Simulation summary

At the DFT (PBEsol) level, Cs2Ca2AsSb (space group #99) shows an E_f of -0.85 eV/atom.
At the DFT (PBEsol) level, Sc2MoB6 (space group #191) shows an E_f of -0.85 eV/atom.
At the hybrid DFT (HSE06) level, Y2FeZnC (space group #123) shows an E_f of -0.12 eV/atom.
At the DFT (PBEsol) level, Mg2PtGaO6 (space group #146) shows an E_f of -1.73 eV/atom.